{"formula": "TiRh3Ga2", "sg": "P4/mmm", "xc": "DFT-r2SCAN", "plasma frequency [eV]": 4.48, "rms Fermi velocity [×10⁵ m/s]": 4.91, "resistivity times mean free path [×10⁻¹⁶ Ω m²]": 13.7, "lowest plasma frequency [eV]": 4.06, "highest plasma frequency [eV]": 5.21, "resistivity times mean free path along best axis [×10⁻¹⁶ Ω m²]": 10.6}
{"formula": "monoclinic Ba8PtAu2", "sg": "C2/m", "xc": "DFT-r2SCAN", "plasma frequency [eV]": 1.60, "rms Fermi velocity [×10⁵ m/s]": 2.18, "resistivity times mean free path [×10⁻¹⁶ Ω m²]": 46.1, "lowest plasma frequency [eV]": 1.52, "highest plasma frequency [eV]": 1.76, "resistivity times mean free path along best axis [×10⁻¹⁶ Ω m²]": 39.4}